Calculations on the ZnAl3(010) surface (C2/m) (5.6-Å-thick slab) with r²SCAN yield a D(E) averaged from about 0.2 eV below to about 0.2 eV above EF of 0.431 states/eV per atom.
With HSE, we obtain for Sc4IrCoNi2 (R-3m) a D(E) averaged from about 0.2 eV below to about 0.2 eV above EF of 0.492 states/eV per atom.
Calculations on IrPtSi (F-43m) with vdW-DF yield a D(E) averaged from about 0.2 eV below to about 0.2 eV above EF of 0.304 states/eV per atom and a Fermi-surface average of vF of 10.27 10⁵ m/s.
With GGA-PBEsol, we obtain for half-Heusler ErNiSb a D(E) averaged from about 0.2 eV below to about 0.2 eV above EF of 2.609 states/eV per atom, a Fermi-surface average of vF of 0.533 10⁵ m/s, a DOS spin polarization near EF of -92.55 % and a largest local spin magnetic moment μ_spin of 2.658 μ_B.
With r²SCAN, we obtain for the (100) surface of Y5Sn3 (I4/mcm) (11.9 Å film) a D(E) averaged from about 0.2 eV below to about 0.2 eV above EF of 0.925 states/eV per atom.
With HSE, we obtain for the Zn2Al3(10-10) surface (P-3m1) (9.7-Å-thick slab) (remark: doubtful) a D(E) averaged from about 0.2 eV below to about 0.2 eV above EF of 0.317 states/eV per atom.
With GGA-PBEsol, we obtain for Mn3FeNi2 (P4/mmm) a D(E) averaged from about 0.2 eV below to about 0.2 eV above EF of 0.955 states/eV per atom, a DOS spin polarization near EF of 7.55 %, a Hill-averaged shear modulus GH of 68.40 GPa, a modulus of elasticity (Hill average) of 182.5 GPa, a stiffness matrix element C11 of 219.6 GPa and a stiffness matrix element C12 of 185.1 GPa.
Calculations on a slab model of the (110) surface of BaSrIn (roughly 14 Å in thickness, outermost Ba sites occupied by La) with r²SCAN yield a D(E) averaged from about 0.2 eV below to about 0.2 eV above EF of 1.248 states/eV per atom.
With HISS, we obtain for a slab model of the (111) surface of Mg3Ga (roughly 12 Å in thickness, outermost Ga sites occupied by In) (remark: doubtful) a D(E) averaged from about 0.2 eV below to about 0.2 eV above EF of 0.287 states/eV per atom.
With r²SCAN+SOC, we obtain for the (010) surface of Ca3Pd2Au (Cmmm) (7.4 Å film) a D(E) averaged from about 0.2 eV below to about 0.2 eV above EF of 0.426 states/eV per atom.
Calculations on the SrMgLaIn(110) surface (F-43m) (8.4-Å-thick slab) with HSE yield a D(E) averaged from about 0.2 eV below to about 0.2 eV above EF of 0.643 states/eV per atom.
With LDA, we obtain for NbV5W4 (P4/mmm) a D(E) averaged from about 0.2 eV below to about 0.2 eV above EF of 0.993 states/eV per atom.
With GGA-PBEsol, we obtain for the NbMo2(10-10) surface (P-3m1) (15.5-Å-thick slab) a D(E) averaged from about 0.2 eV below to about 0.2 eV above EF of 0.708 states/eV per atom.
With HSE, we obtain for the (110) surface of Ni4Si (I4/m) (11.5 Å film) a D(E) averaged from about 0.2 eV below to about 0.2 eV above EF of 0.556 states/eV per atom.
Calculations on a slab model of the (100) surface of TiFePt2 (thickness ≈ 8 Å, indexed as {110} in the underlying tetragonal cell, Ni substituted for the outermost Fe) with r²SCAN (remark: doubtful) yield a D(E) averaged from about 0.2 eV below to about 0.2 eV above EF of 0.754 states/eV per atom, a DOS spin polarization near EF of -48.16 % and a largest local spin magnetic moment μ_spin of 2.902 μ_B.
With rev-vdW-DF2, we obtain for a two-dimensional structure of SnReS4 (Pmma) (2-layer-thick film) a D(E) averaged from about 0.2 eV below to about 0.2 eV above EF of 0.416 states/eV per atom.